Calculated properties

| Compound | Space group | Theory | Volume [Å³/atom] |
|---|---|---|---|
| trigonal MoOF | No. 156 | r²SCAN+U+rVV10 | 13 |
| tetragonal Sc6RuRh | No. 139 | r2SCAN | 21 |